{"formula": "BaAu3Bi", "sg": "No. 12", "xc": "r²SCAN+rVV10", "width of hyperbolic range [eV]": 0.00, "mean interband ε2 from 800 to 2500 nm": 30}
{"formula": "CaLaPtGa", "sg": "No. 38", "xc": "r2SCAN", "width of hyperbolic range [eV]": 0.00, "mean interband ε2 from 800 to 2500 nm": 40}
{"formula": "CuAg3Zn4", "sg": "No. 123", "xc": "r2SCAN", "width of hyperbolic range [eV]": 0.00, "mean interband ε2 from 800 to 2500 nm": 11}
{"formula": "Fe5Co3", "sg": "No. 71", "xc": "r2SCAN", "width of hyperbolic range [eV]": 0.00, "mean interband ε2 from 800 to 2500 nm": 22}
{"formula": "Ba2CaLaS4", "sg": "No. 10", "xc": "r²SCAN+rVV10", "width of hyperbolic range [eV]": 0.00, "mean interband ε2 from 800 to 2500 nm": 0.66}
{"formula": "LaCo2Ga2", "sg": "I4/mmm", "xc": "r2SCAN", "width of hyperbolic range [eV]": 0.00, "mean interband ε2 from 800 to 2500 nm": 34}
{"formula": "HfNb4In", "sg": "Cmmm", "xc": "r2SCAN", "width of hyperbolic range [eV]": 0.00, "mean interband ε2 from 800 to 2500 nm": 56}
{"formula": "La2AgAl2", "sg": "No. 12", "xc": "r2SCAN", "width of hyperbolic range [eV]": 0.00, "mean interband ε2 from 800 to 2500 nm": 37}
{"formula": "Pd8Pt2Te", "sg": "No. 12", "xc": "r2SCAN", "width of hyperbolic range [eV]": 0.00, "mean interband ε2 from 800 to 2500 nm": 67}
{"formula": "ScMg2Zn3", "sg": "P-3m1", "xc": "r2SCAN", "width of hyperbolic range [eV]": 0.00, "mean interband ε2 from 800 to 2500 nm": 51}
{"formula": "Ba2PdPt3Zn4", "sg": "No. 115", "xc": "r2SCAN", "width of hyperbolic range [eV]": 0.00, "mean interband ε2 from 800 to 2500 nm": 35}
{"formula": "La2PdPt", "sg": "No. 166", "xc": "r2SCAN", "width of hyperbolic range [eV]": 0.00, "mean interband ε2 from 800 to 2500 nm": 16}
{"formula": "Mg2In", "sg": "No. 71", "xc": "r2SCAN", "width of hyperbolic range [eV]": 0.00, "mean interband ε2 from 800 to 2500 nm": 43}
{"formula": "ScMnCu4In2", "sg": "No. 123", "xc": "r2SCAN", "width of hyperbolic range [eV]": 0.00, "mean interband ε2 from 800 to 2500 nm": 28}
{"formula": "Ta8NbMo2", "sg": "C2/m", "xc": "r2SCAN", "width of hyperbolic range [eV]": 0.00, "mean interband ε2 from 800 to 2500 nm": 39}
{"formula": "Sc4ZnGa", "sg": "No. 11", "xc": "r2SCAN", "width of hyperbolic range [eV]": 0.00, "mean interband ε2 from 800 to 2500 nm": 33}